We ran r2SCAN on intermetallic CoCuZnGa [F-43m] (ISPIN = 1) and found that its formation energy is -0.03 eV per atom.
We ran rev-vdW-DF2 on MoTeSe [P2_1/c] and found that its formation energy is -0.44 eV per atom.
When Bi2CdZnO4BrCl [Pm] is calculated with r2SCAN+rVV10, the formation energy is -1.39 eV per atom.
We ran HSE06+D3 on Hg3B2F12 [P-1] and found that its formation energy is -2.21 eV per atom.
We ran r2SCAN on Ti2FeZn2 [I4/mmm] and found that its formation energy is -0.17 eV per atom.
When NiCu47Ge6 (nickel copper germanide) [Pm] is calculated with PBEsol, the formation energy is 0.00 eV per atom.
When Y2HfO5 (yttrium hafnium oxide) [P-1] is calculated with r2SCAN, the formation energy is -3.84 eV per atom.
We ran r2SCAN on WZnB (tungsten zinc boride) [Cmcm] and found that its formation energy is -0.10 eV per atom.
When SbAsOSeS [P2_1] is calculated with r2SCAN+D4, the formation energy is -0.56 eV per atom.
We ran r2SCAN on Ti8VB18 (titanium vanadium boride) [R-3m] and found that its formation energy is -1.07 eV per atom.
We ran r2SCAN+rVV10 on RbScHf2Se6 (rubidium scandium hafnium selenide) [P-31m] and found that its formation energy is -1.70 eV per atom.
When Na(HNO3)3(NO3) [R3] is calculated with r2SCAN+rVV10, the formation energy is -0.62 eV per atom.
We ran r2SCAN on WO3 (tungsten oxide) [R3c] and found that its formation energy is -2.30 eV per atom. When WO3 (yellow, P21/c) is measured, the formation enthalpy is -840 kJ/mol (298 K).
When intermetallic AcCo2Al9 [P6/mmm] is calculated with r2SCAN, the formation energy is -0.42 eV per atom.
When Nd2La6O10NF [P2/m] is calculated with r2SCAN, the formation energy is -3.50 eV per atom.
When CsAlO4Te [Cmc2_1] is calculated with r2SCAN, the formation energy is -2.10 eV per atom.
We ran r2SCAN on BaPbS2 (barium lead sulfide) [P2_1/c] and found that its formation energy is -1.55 eV per atom.
When GaAl2Te3 (gallium aluminum telluride) [C2/m] is calculated with r2SCAN+rVV10, the formation energy is -0.44 eV per atom.
When WO5PF [Cmcm] is calculated with HSE06+D3, the formation energy is -2.18 eV per atom.
When Mo6CdB6 [I-4m2] is calculated with r2SCAN, the formation energy is -0.45 eV per atom.
We ran r2SCAN on Ti2Ag2Al [I4/mmm] and found that its formation energy is -0.17 eV per atom.
When KGeSi2As3 [C2/m] is calculated with r2SCAN+rVV10, the formation energy is -0.27 eV per atom.
We ran r2SCAN+rVV10 on InNbMoO7 (indium niobium molybdenum oxide) [Pca2_1] and found that its formation energy is -2.31 eV per atom.
When TaTe2 (tantalum telluride) [C2/c] is calculated with r2SCAN+D4, the formation energy is -0.41 eV per atom.
We ran r2SCAN+rVV10 on GaNaOS [Cmcm] and found that its formation energy is -1.56 eV per atom.
When NaTi2P3O12 [R-3c] is calculated with r2SCAN, the formation energy is -2.78 eV per atom.
When Fe2CrO4 (iron chromium oxide) [P4_122] is calculated with r2SCAN+U, the formation energy is -1.90 eV per atom.
When CoCr3N4 (cobalt chromium nitride) [P4/mmm] is calculated with r2SCAN, the formation energy is -0.54 eV per atom.
When K2SbAsF10 [P1] is calculated with r2SCAN+rVV10, the formation energy is -2.70 eV per atom.
We ran r2SCAN+rVV10 on BeHg15Ag8GdB7Se32 [P2] and found that its formation energy is -0.25 eV per atom.
We ran optB86b-vdW on Si2Se3 [R-3] and found that its formation energy is -0.34 eV per atom.
When Ba2ScWO5N [I4mm] is calculated with r2SCAN, the formation energy is -2.90 eV per atom.